LDA+U predicts that Ba2Cu2ZnO2S2 (I4/mmm) (on the lattice of Sr2Cu2ZnO2S2) has a calculated band gap of 1.6 eV.